Computed values

Ag7AuSb2Sn2 [Fmm2] | TPSS (remark: doubtful: it includes the strain energy of another functional's geometry) | alloy formation enthalpy from the P4mm parent compounds Ag4SnSb and Au4SnSb -3.139 meV per atom
AgAu3SbSn [Pmm2] | rMS-RPBEl (remark: doubtful: it includes the strain energy of another functional's geometry) | alloy formation enthalpy from the P4mm parent compounds Ag4SnSb and Au4SnSb -39.44 meV per atom
Ag2Au2SbSn [P4mm] | rMS-RPBEl (remark: doubtful: it includes the strain energy of another functional's geometry) | alloy formation enthalpy from the P4mm parent compounds Ag4SnSb and Au4SnSb -58.55 meV per atom